Simulation summary

The (10-10) surface of RhPdO2 [R-3m] (3.5 Å film) was studied in DFT (PBEsol), where its E_vac − EF equals 5.32 eV.
tetragonal UAuSb2 [P4/nmm] was studied in OFR2, where its density of states N(E) averaged over approximately EF ± 0.4 eV equals 1.099 states/eV per atom and its maximum spin magnetic moment on a single atom equals 2.333 Bohr magnetons.
An Ag atom occupying a Ru lattice site (next to 11 Cu and 1 Ru) in monoclinic Ru3Cu8 [C2/m] (1 in 9) was studied in MACE-MPA-0 (machine-learned potential), where its energy of substitution equals -0.46 eV.
The (001) surface of TiPd2 [I4/mmm] (17.2 Å film) was studied in DFT-LDA, where its density of states N(E) averaged over approximately EF ± 0.2 eV equals 0.876 states/eV per atom.
the rhombohedral In2Ga3AsSb4(11-20) surface [R3m] (8.8 Å film) was studied in r2SCAN+D3(BJ), where its electron affinity equals 3.87 eV.
Within LDA+U, the rhombohedral CuAlF6(11-20) surface [R-3] (4.8 Å film) is found to have an electron affinity of 9.34 eV.
A neutral Si monovacancy in monoclinic Cr2Si2O7 [C2/m] (33-atom cell) was studied in r2SCAN meta-GGA (remark: not the ground state), where its total magnetic moment per cell equals 14 Bohr magnetons and its maximum spin magnetic moment on a single atom equals 2.478 Bohr magnetons.
Within HSE06 hybrid DFT, the (100) surface of LaRh2Si2N [I4/mmm] (4.0 Å film) is found to have a density of states N(E) averaged over approximately EF ± 0.2 eV of 0.430 states/eV per atom.
the monoclinic In2AlAs2Sb(010) surface [Cm] (6.5 Å film) was studied in HSE06 hybrid DFT, where its γ_surf equals 0.57 J/m².
Within HSE06 hybrid DFT, Ba2CaB2S6 [C2/m] is found to have an E_f of -1.52 eV/atom.
Within HSE06 hybrid DFT, an Au atom occupying a Pd lattice site in tetragonal La2PdAgSb4 [P-4m2] (1 in 4) (remark: doubtful: it includes the strain energy of another functional's geometry) is found to have an energy of substitution of 0.42 eV.
Within mBEEF, N substituting for O in Ag2NiO2 [R-3m] (12.5% N) is found to have a density of states N(E) averaged over approximately EF ± 0.4 eV of 0.282 states/eV per atom, a near-EF spin polarization of 66.49 % and a maximum spin magnetic moment on a single atom of 1.174 Bohr magnetons.
A neutral interstitial H atom in monoclinic In4GaAlAs6 [Pm] (24-atom cell, from the pure elements) was studied in DFT (PBEsol), where its E_form equals 1.22 eV.
Zr4Nb4Ni [I4/mmm] was studied in DFT (PBEsol), where its atomic volume equals 18.5 Å^3/atom.
Within DFT (PBEsol), the tetragonal TiNb2Mo3(110) surface [P4/mmm] (4.5 Å film) is found to have an E_vac − EF of 4.54 eV.
Within r2SCAN+SOC, Cu substituting for Pt in Y4PtAl3 [Pmm2] (1 in 4) is found to have an energy of substitution of 2.28 eV.
A Mo atom occupying a Re lattice site in monoclinic ReO2F3 [P2_1/c] (1 in 8) was studied in DFT-LDA, where its total magnetic moment per cell equals 1 Bohr magnetons and its maximum spin magnetic moment on a single atom equals 0.725 Bohr magnetons.
Within DD-r2SCANH, a neutral O monovacancy (site 3 of 4) in monoclinic Li3AlGa2O6 [Cm] (36-atom cell) is found to have a calculated max. energy gap near EF of 4.492 eV and a calculated energy gap between occupied and unoccupied states of 4.492 eV.
tetragonal La2Rh2Au [P4/mbm] was studied in HSEsol+SOC, where its calculated band-gap energy equals 0.00 eV.
the orthorhombic SrScCuSeTe2(110) surface [Cmcm] (11.9 Å film) was studied in HSE06 hybrid DFT, where its γ_surf equals 0.47 J/m².
Within r2SCAN meta-GGA, a neutral interstitial H atom in rhombohedral Sn3PS4F3 [R3] (33-atom cell, from the pure elements) (remark: doubtful: it includes the strain energy of another functional's geometry) is found to have an E_form of 0.76 eV.
An O atom occupying a N lattice site (next to 2 W and 3 Zr) in hexagonal ZrWN2 [P-6m2] (1 in 16) was studied in SG4, where its density of states N(E) averaged over approximately EF ± 0.4 eV equals 0.398 states/eV per atom.
A Pb atom occupying an Al lattice site (site 6 of 6) in monoclinic Al6P3As2Sb [Pm] (1 in 12) was studied in r2SCAN meta-GGA, where its calculated energy gap between occupied and unoccupied states equals 0.000 eV.
An Au atom occupying an Al lattice site in Ti2AlC MAX phase [P6_3/mmc] (1 in 8) was studied in mBEEF, where its density of states N(E) averaged over approximately EF ± 0.4 eV equals 0.445 states/eV per atom.